Calculated properties

Compound, Case, Functional, Remark, "Adsorption energy prior to reaction, negative for binding [eV]", "Reaction energy after desorption of the gaseous product, relative to the separated reactants [eV]", "Reaction energy from separated reactants to adsorbed products, before desorption [eV]", Desorption energy of the gaseous product [eV]
amorphous SiO2 with 4.1 OH per nm², "reaction O-H* + HfCl4 → O-HfCl3* + HCl (first ligand exchange), 1.45 nm² cell", RPBE//r²SCAN+rVV10, not checked against measurements; one patch of a glass that a learned potential made; the reference surface relaxed to a lower form, 0.07, 0.23, 0.31, -0.08